Relaxed structures from a DFT study of a free-standing (-111) film of 5 cation layers cut from monoclinic (P21/c) ZrO2; with 4 × (O replaced by 2 F) on each face per 44 Å² cell

They can include metastable forms, forms that only their symmetry keeps from distorting, and reference structures, such as a clean host or a free molecule. Many lattices were held, and may come from another functional. Learned potentials proposed many of the starting structures, and made any amorphous part.

A film (16 F, 32 O and 20 Zr atoms), relaxed in r2SCAN+rVV10:
68
Lattice="6.7597 0 0 3.2553 6.5656 0 0 0 31.5" pbc="T T F"
F 3.802 4.174 7.02
F 4.862 1.237 7.387
F 1.883 1.704 7.762
F 8.371 4.465 8.22
F 5.72 5.688 8.159
F 5.621 3.391 8.725
Zr 3.698 4.573 8.848
O 3.412 6.56 8.938
Zr 5.485 1.322 9.158
Zr 2.086 0.802 9.423
F 3.493 2.51 9.528
Zr 7.097 4.555 9.797
O 4.09 0.042 9.862
O 7.325 2.253 10.144
O 5.131 5.293 10.427
O 2.283 4.584 10.624
F 5.156 1.962 11.341
O 2.362 1.139 11.739
O 6.904 4.235 11.957
Zr 7.216 2.061 12.242
O 0.149 0.032 12.362
Zr 5.387 5.657 12.488
Zr 8.896 5.012 12.601
O 4.063 4.081 12.805
Zr 3.804 2.06 13.005
O 7.375 6.433 13.247
O 1.887 2.977 13.478
O 5.807 2.18 13.789
O 5.172 6.09 14.511
O 9.122 5.269 14.9
O 3.623 1.85 15.09
Zr 7.138 6.185 15.409
O 6.93 4.151 15.557
Zr 2.121 3.287 15.705
Zr 5.634 2.566 15.797
O 7.585 1.701 15.946
Zr 3.872 6.233 16.094
O 4.132 4.002 16.412
O 5.392 0.584 16.602
O 5.838 6.327 16.992
O 1.948 3.674 17.712
O 5.868 2.876 18.024
O 3.635 5.986 18.255
Zr 3.951 3.794 18.496
O 3.692 1.772 18.697
Zr 5.619 0.841 18.902
Zr 2.368 0.197 19.015
O 7.607 5.821 19.142
Zr 7.299 3.793 19.26
O 0.851 1.618 19.545
O 5.393 4.714 19.762
F 2.599 3.889 20.16
O 5.471 1.27 20.878
O 2.624 0.56 21.075
O 7.19 3.601 21.358
O 3.664 5.812 21.637
Zr 0.658 1.298 21.706
F 4.262 3.344 21.974
Zr 5.668 5.052 22.079
Zr 2.269 4.532 22.343
O 7.598 5.859 22.566
Zr 4.057 1.281 22.652
F 2.134 2.463 22.775
F 2.031 0.167 23.342
F 6.143 1.389 23.282
F 5.871 4.15 23.74
F 2.894 4.616 24.113
F 3.951 1.682 24.48

A film (16 F, 32 O and 20 Zr atoms), relaxed in r2SCAN+rVV10:
68
Lattice="6.7597 0 0 3.2553 6.5656 0 0 0 31.5" pbc="T T F"
F 2.16 1.377 6.982
F 6.518 1.296 7.842
F 4.428 5.519 7.803
F 8.523 4.202 8.351
F 6.979 6.255 8.582
Zr 1.698 0.822 8.72
O 5.494 3.379 8.977
O 3.311 2.107 9.237
Zr 3.67 4.233 9.302
Zr 5.199 1.377 9.472
F 9.768 6.287 9.581
Zr 7.046 4.384 9.855
O 7.363 2.123 10.117
O 5.21 5.473 10.356
O 2.395 4.117 10.873
F 7.725 6.228 10.851
O 5.134 2.034 11.419
F 2.39 1.164 11.839
O 6.825 4.17 11.978
Zr 7.117 2.049 12.257
O 0.187 0.001 12.358
Zr 5.38 5.64 12.526
Zr 8.84 5.054 12.674
Zr 3.891 2.14 13.045
O 4.1 4.156 13.001
O 7.312 6.43 13.331
O 1.871 2.982 13.496
O 5.828 2.136 13.882
O 5.135 6.206 14.535
O 9.093 5.312 14.91
O 3.629 1.903 15.158
Zr 7.102 6.235 15.463
O 6.892 4.19 15.55
Zr 2.096 3.318 15.72
Zr 5.608 2.615 15.883
O 7.565 1.755 16.051
Zr 3.843 6.28 16.125
O 4.099 4.065 16.451
O 5.371 0.611 16.652
O 5.8 6.341 17.037
O 1.907 3.75 17.738
O 5.828 2.928 18.065
O 3.601 6.04 18.306
Zr 3.905 3.853 18.534
O 3.652 1.822 18.717
Zr 5.583 0.888 18.944
Zr 2.328 0.25 19.055
O 7.57 5.877 19.196
Zr 7.264 3.848 19.297
O 7.573 1.676 19.585
O 5.356 4.764 19.801
F 2.561 3.936 20.198
O 5.432 1.33 20.918
O 2.585 0.614 21.113
O 7.154 3.659 21.397
Zr 7.379 1.355 21.745
O 3.625 5.868 21.672
F 4.224 3.402 22.014
Zr 5.63 5.107 22.118
Zr 8.99 4.589 22.382
O 7.559 5.916 22.608
Zr 4.019 1.338 22.69
F 2.097 2.519 22.811
F 6.105 1.443 23.321
F 1.992 0.222 23.383
F 5.837 4.203 23.778
F 2.857 4.671 24.152
F 3.913 1.744 24.518

A film (16 F, 32 O and 20 Zr atoms), relaxed in r2SCAN+rVV10:
68
Lattice="6.7597 0 0 3.2553 6.5656 0 0 0 31.6" pbc="T T F"
F 2.197 1.337 6.993
F 4.468 5.48 7.813
F 6.555 1.257 7.851
F 8.562 4.163 8.364
F 7.019 6.216 8.595
Zr 1.737 0.784 8.732
O 5.532 3.341 8.988
O 3.351 2.068 9.248
Zr 3.709 4.195 9.314
Zr 5.24 1.339 9.481
F 9.809 6.248 9.59
Zr 7.085 4.342 9.867
O 7.4 2.084 10.128
O 5.251 5.435 10.369
O 2.439 4.079 10.887
F 7.768 6.189 10.861
O 5.175 1.998 11.432
F 2.425 1.133 11.854
O 6.864 4.13 11.988
Zr 7.15 2.01 12.275
O 3.481 6.527 12.36
Zr 5.419 5.602 12.537
Zr 8.875 5.027 12.683
O 4.141 4.121 13.031
Zr 3.939 2.098 13.058
O 7.343 6.394 13.334
O 1.91 2.95 13.507
O 5.868 2.079 13.906
O 5.171 6.205 14.542
O 9.112 5.301 14.913
O 3.662 1.859 15.168
O 6.908 4.152 15.501
Zr 7.128 6.206 15.481
Zr 2.12 3.283 15.683
Zr 5.63 2.604 15.921
O 7.602 1.736 16.104
Zr 3.877 6.247 16.122
O 4.088 4.029 16.436
O 5.398 0.587 16.69
O 5.834 6.249 17.062
O 8.642 3.81 17.698
O 5.84 2.938 18.097
O 3.662 6.06 18.269
Zr 3.811 3.791 18.546
O 3.608 1.768 18.573
Zr 5.635 0.861 18.921
Zr 2.331 0.286 19.067
O 7.524 5.927 19.244
Zr 7.359 3.878 19.328
O 0.885 1.758 19.616
F 5.325 4.756 19.75
O 2.574 3.89 20.171
O 5.311 1.808 20.717
F 3.236 6.264 20.742
O 2.497 0.453 21.235
O 7.108 3.804 21.475
Zr 7.423 1.545 21.737
F 7.955 6.205 22.014
Zr 2.507 4.549 22.122
Zr 4.039 1.693 22.29
O 4.397 3.82 22.353
O 2.215 2.547 22.616
Zr 6.01 5.104 22.87
F 3.984 6.237 23.01
F 5.945 1.725 23.24
F 3.279 0.407 23.79
F 7.952 4.631 23.753
F 5.549 4.547 24.607

A film (16 F, 32 O and 20 Zr atoms), relaxed in r2SCAN+rVV10:
68
Lattice="6.7597 0 0 3.2553 6.5656 0 0 0 31.8" pbc="T T F"
F 3.759 4.456 7.019
F 1.609 1.939 7.829
F 4.074 1.133 8.133
F 5.712 5.793 8.226
F 8.397 4.636 8.476
O 5.538 3.399 8.859
Zr 3.788 4.66 8.88
O 0.152 0.126 9.092
Zr 2.117 0.957 9.378
Zr 5.503 1.502 9.513
F 3.309 2.716 9.81
Zr 6.941 4.416 9.875
F 7.357 6.543 10.219
O 7.43 2.374 10.267
O 5.148 5.394 10.506
F 9.105 4.756 10.788
O 5.234 1.912 11.486
O 2.356 1.158 11.863
O 6.967 4.291 12.029
Zr 7.183 2.058 12.389
O 0.17 0.023 12.566
Zr 5.401 5.708 12.589
O 4.064 4.125 12.886
Zr 8.888 5.048 12.892
Zr 3.882 2.094 13.052
O 7.371 6.446 13.408
O 1.897 3.021 13.611
O 5.837 2.234 13.966
O 5.18 6.071 14.653
O 9.121 5.293 15.029
O 3.644 1.866 15.217
Zr 7.111 6.218 15.56
O 6.937 4.178 15.709
Zr 2.133 3.267 15.837
Zr 5.621 2.616 15.962
O 7.577 1.705 16.09
Zr 3.899 6.232 16.239
O 4.11 4.018 16.582
O 5.393 0.59 16.771
O 5.83 6.379 17.147
O 1.918 3.649 17.834
O 5.859 2.862 18.188
O 3.639 6.003 18.391
Zr 3.873 3.79 18.747
Zr 5.627 0.835 18.907
O 3.691 1.758 18.914
Zr 2.355 0.176 19.211
O 7.586 5.86 19.233
Zr 7.332 3.825 19.411
O 0.789 1.592 19.77
O 5.399 4.725 19.937
O 2.521 3.971 20.313
F 5.41 1.127 21.011
O 2.608 0.489 21.294
O 7.086 3.509 21.533
F 3.655 5.906 21.58
Zr 0.816 1.466 21.924
F 4.447 3.166 21.99
Zr 2.255 4.38 22.287
Zr 5.641 4.925 22.422
O 7.605 5.756 22.707
Zr 3.968 1.222 22.92
O 2.218 2.483 22.941
F 6.119 1.246 23.324
F 2.047 0.089 23.574
F 3.683 4.75 23.666
F 6.148 3.943 23.971
F 3.999 1.427 24.781
